[PBE0-D3(BJ)//ωB97X-D3(BJ)] gas-phase dissociation SnMeEt → SnMe + C2H5 (remark: not checked against measurements): bond dissociation energy (BDE) at 0 K = 2.08 eV
[CCSD(T)//ωB97X-D3(BJ)] gas-phase dissociation TaMe5 → TaMe4 + CH3 (remark: not checked against measurements; a structure keeps a stray imaginary mode): bond dissociation energy (BDE) at 0 K = 2.42 eV